First-principles data

r2SCAN run on wurtzite GaN (P63mc), Si on Ga's site next to Zn on Ga's site, charge 0, C1 symmetry, local vibrational mode: the 6th highest of 8, in a phonon gap (remark: its lab check passed, but had no case like this) finished: harmonic wavenumber = 404 cm-1, harmonic wavenumber (³⁰Si in place of ²⁸Si at the defect's Si) = 398 cm-1
r2SCAN+rVV10 run on pristine Mo(110), band of the symmetric Mo-Si stretch of SiH bonded to four Mo (one mode per cell) at the reacting site after the step SiH3* → SiH2* + H* (earlier: SiH4 dissociates at its bond to H), cell area 1.1 nm² (remark: such values missed their lab check in r2SCAN+rVV10; the product may have lower forms) finished: harmonic wavenumber = 382 cm-1, harmonic wavenumber with D in place of H = 374 cm-1
rev-vdW-DF2 run on pristine Ir(111), band of the skeletal bend at C bonded to three C and Pt (mixed with the rock of CH2 bonded to C and Ir; the 3rd highest in wavenumber of 3 such; one mode per cell) at the reacting site after the step Pt(MeCp)Me3 → C9H15Pt* + H* (Pt(MeCp)Me3 dissociates at a C-H bond of the ring's methyl), cell area 1.0 nm² (remark: such values missed their lab check in r2SCAN+rVV10; the product may have lower forms) finished: harmonic wavenumber = 330 cm-1
rev-vdW-DF2 run on hydroxyl-terminated α-Al2O3(0001) (15.3 μ-OH/nm²), band of the bend of OH bonded to two Al (the 3rd highest in wavenumber of 3 such; 4 modes per cell) at the reacting site after the step O-H* + O-MoF5* → (O)2MoF4* + HF (earlier: MoF6 binds at O-H and loses F as HF), cell area 1.4 nm² (remark: such values missed their lab check in r2SCAN+rVV10; the product may have lower forms) finished: harmonic wavenumber (intensity-weighted mean) = 808 cm-1
r2SCAN+rVV10 run on α-cristobalite SiO2(101) with 4.9 single silanols per nm², band of the bend of OH bonded to Hf (one mode per cell) at the reacting site before the step Hf-O-H* + SiMe3(NMe2) → Hf-O-SiMe3* + HNMe2 (earlier: HfCl4 binds at O-H and loses Cl as HCl, then H2O replaces the grafted group's Cl with OH, releasing HCl (three times)), 1.6 nm² cell (remark: such values missed their lab check in r2SCAN+rVV10; less sure, as it couples to atoms that were held) finished: harmonic wavenumber = 744 cm-1
RPBE at r2SCAN's lattice run on 4H-SiC (P63mc), Mg on Si's site next to a vacancy of C, 4H polytype, charge -1, Cs symmetry, local vibrational mode: the highest of 3, mostly of atoms other than the defect's Mg, in a phonon gap (remark: its lab check passed, but had no case like this) finished: harmonic wavenumber = 694 cm-1
r2SCAN run on beta-Si3N4 (P6_3/m), Ti_Si-Mg_Si, charge -1, C1 symmetry, local vibrational mode: the 3rd highest of 4, mostly of atoms other than the defect's Mg, in a phonon gap (remark: its lab check passed, but had no case like this) finished: harmonic wavenumber = 791 cm-1, harmonic wavenumber (²⁶Mg in place of ²⁴Mg at the defect's Mg) = 790 cm-1
PBEsol run on hydroxylated monoclinic HfO2(-111), with 2.3 terminal OH and 2.3 bridging OH per nm², band of the antisymmetric Hf-O stretch of O bonded to three Hf and Ru (one mode per cell) at the reacting site after the step O-H* + Ru(EtCp)(dmpd) → O-Ru(EtCp)* + Hdmpd (dmpd = 2,4-dimethylpentadienyl), 1.3 nm² cell (remark: such values missed their lab check in r2SCAN+rVV10; the product may have lower forms; less sure, as it couples to atoms that were held) finished: harmonic wavenumber = 601 cm-1